r2SCAN+rVV10 run on interface between Fe(110) and brookite-structured TiO₂(110) (remark: this method failed a lab check: a work of adhesion's change between two substrates) finished: W_sep = 1.65 J/m², adhesion energy W_ad (capped at twice the metal's surface energy) = 1.65 J/m², contact angle θ = 115 deg
r2SCAN+rVV10 with HSE06 band edges run on interface between W(110) and CaWO₄(001) finished: n-type Schottky barrier = 1.35 eV
r2SCAN+rVV10 run on NaBr(100) (Fm-3m)/ZnGa₂Te₄(001) (I-4), coincidence cell 2 finished: W_sep = 0.388 J/m², shortest nearest-neighbor distance across the interface = 2.74 angstrom, dipole-induced potential shift at the interface = -1.55 eV
r2SCAN+rVV10 with HSE06 band edges run on Fm-3m KF(100) on Fd-3m MgSc2S4(100) finished: valence band offset of KF with respect to MgSc₂S₄ = -2.63 eV, conduction band offset of KF with respect to MgSc₂S₄ = 3.16 eV
r2SCAN+rVV10 run on Y₂C₃(100) (I-43d)/MgO(100) (Fm-3m) (remark: this method failed a lab check: work of separation) finished: W_sep = 0.725 J/m²
r2SCAN+rVV10 run on single-layer ZrSe₃ on a Ga(010) electrode (remark: the sheet didn't stay whole) finished: unrelaxed work of separation W_sep = 1.25 J/m², interface distance d = 2.56 angstrom, contact work function = 4.87 eV, shift of the vacuum level caused by the 2D overlayer = 0.0906 eV
r2SCAN+rVV10 run on CdO(100) (Fm-3m)/WSe₂(0001) (P6₃/mmc) finished: W_sep = 0.531 J/m², shortest nearest-neighbor distance across the interface = 3.02 angstrom, dipole-induced potential shift at the interface = 0.0631 eV
r2SCAN+rVV10 run on single-layer MoSSe (Se side down) on a NbS₂ electrode finished: unrelaxed work of separation W_sep = 0.342 J/m², interface distance d = 3.29 angstrom, contact work function = 6.29 eV, shift of the vacuum level caused by the 2D overlayer = -0.136 eV
r2SCAN+rVV10 run on Ta₂C(01-11) (P-3m1)/BaSnO₃(100) (Pm-3m) finished: shortest nearest-neighbor distance across the interface = 1.97 angstrom, dipole-induced potential shift at the interface = 1.25 eV
r2SCAN with HSE06 band edges run on Y₃Ge₅ on a Ge(110) substrate finished: n-type Schottky barrier = 0.693 eV, p-type Schottky barrier = -0.0399 eV
r2SCAN+rVV10 run on La₂Hf₂O₇(110) (Fd-3m)/NdGaO₃(100) (Pnma) finished: W_sep = 1.04 J/m², shortest nearest-neighbor distance across the interface = 2.08 angstrom, dipole-induced potential shift at the interface = -0.610 eV
r2SCAN+rVV10 run on BaF₂(110) (Fm-3m)/PbSe(110) (Fm-3m), coincidence cell 3 finished: W_sep = 0.387 J/m², shortest nearest-neighbor distance across the interface = 2.40 angstrom, dipole-induced potential shift at the interface = -1.25 eV